Simulation summary

Sb2SSeI2 (space group Pmn21), neutral Li interstitial, 24-atom cell, from the pure elements by TPSS (remark: doubtful: it includes the strain energy of another functional's geometry) -> formation energy -0.66 eV
chalcopyrite magnesium silicon arsenide (space group I-42d), neutral H(i), relative to the pure elements, supercell of 32 atoms by optB88-vdW (remark: doubtful: it includes the strain energy of another functional's geometry) -> formation energy 1.90 eV